Simulation summary

r2SCAN+rVV10 predicts that CO/α-quartz SiO2(0001) (9.7 F nm⁻²) (associative (non-dissociative) adsorption at 0.70 nm⁻²) has a minimum non-bonding separation of adsorbate C from surface Si of 3.48 Å and a largest Δr(C–O) upon adsorption of -0.001 Å.